DFT results

DFT-r2SCAN predicts that an O atom (bonded to 1 In and 2 Ga; 3.73 Å from the defect) at an O vacancy holding two H (charge 0; as two H on metals; the missing O was bonded to 2 In, 1 Ga and 1 Zn; nearest metals In at 2.0 Å, Ga at 2.3 Å, In at 2.5 Å, Zn at 2.5 Å and Zn at 3.4 Å) in low-density amorphous InGaZnO4 (4.75 g/cm³) (remark: not checked against measurements; a learned potential made the glass; with the core hole its sign may differ) has a ΔEB(O 1s, initial state) with respect to the pristine-film O average of -0.32 eV and a defect-induced initial-state shift in the O 1s binding energy of the same atom of 0.03 eV.